compound, case, method, remark, intrinsic-atomic-orbital (IAO) charge of Ga (ground state) [e]
a-Al2O3 on a-InGaZnO4, Ga atom (bonded to 3 O at 1.80 to 1.82 Å and 1 S at 2.25 Å; bonded to the added S; 1.0 Å into the amorphous InGaZnO4 from the interface) at an O vacancy with added S (charge 0; 1.6 Å into the amorphous InGaZnO4 from the interface) in a stack, HSE06, one small model of the interface, 1.00